Computed values

Crystal  Space group  System  Method  Calculated energy band gap [eV]  experimental value
La3SSe2  Immm  -  DFT-PBEsol  0.00  -
CoSi2TaTi  I-4m2  -  PBEsol+DMFT  0.00  -
Bi2GeO5  Cmc21  -1% isotropic strain within the (100) plane  DFT-HSE06  3.81  Bi2GeO5 (orthorhombic, Cmc21): optical gap = 3.35 eV (powder, nanostructure, from absorption edge near 370 nm, nanosheet microflowers, UV-vis diffuse reflectance)
Cu3HfTi  P4mm  -  SCAN+rVV10  0.00  -
OZn  R3m  using the MgO cell parameters  DFT-PBEsol  0.66  unstrained OZn (phase not stated): band gap = 3.35 eV (bulk, listed as optical band gap)
Cl6GaTl  C2  -  LDA (VWN)  2.30  -
CTe2  Pa-3  -  DD-RSH-CAM  2.68  -
Sr2PtCd3Ga4  P-4m2  -  HISS  0.00  -
Hg2S2SnTe  P3m1  -  DFT-HSE06  0.00  -
Ag3Pt5  R-3m  -  TM  0.00  -
Mg6PtRh2  P-3m1  +1% isotropic strain within the (0001) plane  SCAN  0.00  -
AlCMnNi2  P4/mmm  -  PBEsol+SOC  0.00  -
Ag8In3Sb  R3m  -  DFT (LDA)  0.00  -
C2CaGeO6  R-3  using the CaSnC2O6 cell parameters  PBE0-1/3  6.46  -
AgCoCu6  Pmm2  -  DFT-r2SCAN  0.00  -
Al5Ni2Ta  I4/mmm  at 6 GPa  DFT-HSE06  0.00  -